DFT results

| Compound | Case | Method | Remark | Lower limit of log10 of the uptake rate on W(110) over that on Si3N4 (350 °C) | Upper limit of log10 of the uptake rate on W(110) over that on Si3N4 (350 °C) |
|---|---|---|---|---|---|
| clean W(110) vs. a-Si3N4 bearing 4.3 NH2/nm² and 4.3 NH/nm² | initial uptake of dichlorobis(cyclopentadienyl)hafnium after the inhibitor (dimethylamino)trimethylsilane (100 Pa; a layer with a one-molecule gap in each cell wherever it stays), precursor supplied at 10 Pa | transition-state theory on r2SCAN+rVV10 (no better than guessing on published processes) | this method missed its lab check on sticking probabilities; first steps on ideal surfaces, not a film's selectivity; one patch of a glass that a learned potential made; the limits are for a further step that takes 1 s or no time; the reference surface relaxed to a lower form; the slab has a lower form; this approach missed its lab check on selectivity; uptake on W(110) may be too high | 5.6 | 6.7 |